DFT results

crystal, space group, system, theory, surface energy per unit area [J/m²]
CuSbS3, P21/c, (100) surface, r2SCAN, 0.07
orthorhombic LiMo₂O₄, "Imma, orthorhombic", (110)-oriented surface, r²SCAN+U+rVV10, 1.42
NiAs-type titanium monosulphide, -, (101̄0)-oriented surface, PBEsol, 1.34
Li2PdSb, F-43m, (110) surface, r²SCAN+rVV10, 0.94